HSE06@PBE run on tetragonal ordered Cd0.5Zn0.5S [P-4m2, #115] finished: theoretical VBM–CBM gap = 2.5 eV
DFT (PBEsol) run on cubic Ti2SrBaO6 [Fm-3m, #225] finished: theoretical VBM–CBM gap = 1.8 eV; vs lab value: Ba0.5Sr0.5TiO3 (alloy, Pm-3m): optical gap = 3.2 eV (film, spin-coated at 8000 rpm on Si(100), annealed 850 C, reflectance Tauc plot)